First-principles data

B3LYP-D4/C-PCM gives aqueous-phase scission of the indium–nitrogen bond in In(OH)2(H2O)-NHIn(OH)2(H2O) (a molecular model for InN) by the F⁻ ion (3 additional explicit H₂O, etchant at 1 mol L⁻¹, path starting with binding of the new group at the metal center) (remark: this method missed its lab check; the metal has fewer neighbors than in many solids, so may react far more easily than its film; the metal may hold too few waters; ωB97M-V's barriers on metals are below measured ones; forms with a further bridge, which can be much lower, were left out) a Gibbs free energy increase at 25 °C between the two points that define the ωB97M-V barrier of 66.0 kJ/mol.
B3LYP-D4/C-PCM gives the aqueous cleavage of the Si-N bond of Si(NHSiH3)F2-NHSiH3 (a cluster model of silicon nitride) by H2PO4⁻ (3 further explicit waters, etchant at 1 mol/L, associative path) (remark: this method missed its lab check; ωB97M-V's Si-N barriers are far below those from measured etch rates) a Gibbs free energy increase at 25 °C between the two points that define the ωB97M-V barrier of 41.9 kJ/mol.